Calculated properties

- Ca-Zr co-doped h-BN-like AlN (16.7% Ca, 16.7% Zr of cation sites), constrained to be planar, clamped to the wurtzite phase's (0001) plane at -1% biaxial strain, one quasi-random Al32Ca8Zr8N48 cell: HSE06 on r2SCAN+rVV10 geometries (remark: not checked against measurements) top of the valence band relative to that in the wurtzite film after aligning at the anion sites 0.25 eV, conduction-band minimum (CBM) position vs. that of the WZ film, with energies lined up at the anions -0.25 eV
- layered hexagonal (held flat) Al0.75Sc0.25N with Si on 6.25% of the cation sites and compensating vacancies on 2.08% of the cation sites, clamped to the wurtzite phase's (0001) plane at +3% biaxial strain, one quasi-random Al32Sc12Si3N48 cell: HSE06 on r2SCAN+rVV10 geometries (remark: not checked against measurements) top of the valence band relative to that in the wurtzite film after aligning at the anion sites 0.64 eV, conduction-band minimum (CBM) position vs. that of the WZ film, with energies lined up at the anions -0.17 eV